Q: What does r²SCAN with HSE06 band edges give for B_i in ordered ZnSe0.25S0.75 [P-43m] (chemically ordered alloy) (remark: a lower state may be missing; an unsure finite-size correction; the host's gap may be too narrow)?
A: The transition level above valence band (+3/+1) is 1.06 eV and the transition level below conduction band (+3/+1) is 1.97 eV.

Q: What does HSE06 hybrid DFT give for Pt on C's site in C [Fd-3m] (net spin 1 μB at charge +1 and 0 μB at charge 0) (remark: the spin is unsure)?
A: The transition level above valence band (+1/0) is 2.43 eV and the transition level below conduction band (+1/0) is 2.87 eV.

Q: What does DD-RSH-CAM give for Ce_Mo in 2H-MoTe2 (remark: less sure for a partly filled d or f shell; not checked against measurements)?
A: The transition level above valence band (-1/-2) is 0.59 eV and the transition level below conduction band (-1/-2) is 0.55 eV.

Q: What does HSE06 hybrid DFT give for W_Hf–H_i in baddeleyite-type HfO2 (N↑ − N↓ equivalent to 1 μB at q = 0 and 2 μB at q = -1)?
A: The transition level above valence band (0/-1) is 4.70 eV and the transition level below conduction band (0/-1) is 1.02 eV.

Q: What does G0W0@r²SCAN + r²SCAN relaxation energies give for Re_Zr in ordered Hf0.5Zr0.5O2 [Cmmm] (remark: spin-orbit coupling matters here, and is left out; less sure for a partly filled d or f shell; a charge may not be stable; the carriers may be the host's own; the host's gap may be too narrow; not converged with the cell's size; not checked against measurements)?
A: The transition level above valence band (-2/-3) is 5.49 eV.

Q: What does r2SCAN meta-GGA give for Hg_Ti in tetragonal SrTiO3 (net magnetization 1 μB (q = +1), 0 μB (q = 0), metastable geometry for q = +1) (remark: one charge is never the lowest (negative U); depends on the cell's size; may include a distortion of the host itself; this method missed its lab check)?
A: The transition level above valence band (+1/0) is 0.65 eV and the transition level below conduction band (+1/0) is 1.65 eV.

Q: What does G0W0@r²SCAN + r²SCAN relaxation energies give for Re_Ga in zinc-blende GaP [F-43m] (remark: spin-orbit coupling matters here, and is left out; less sure for a partly filled d or f shell; a charge may not be stable; not converged with the cell's size; not checked against measurements)?
A: The transition level above valence band (-1/-2) is 2.49 eV.

Q: What does DD-RSH-CAM give for Rh_Si in HfSiO4 [I4_1/amd] (remark: less sure for a partly filled d or f shell; an unsure finite-size correction)?
A: The transition level above valence band (-4/-5) is 7.78 eV and the transition level below conduction band (-4/-5) is 1.11 eV.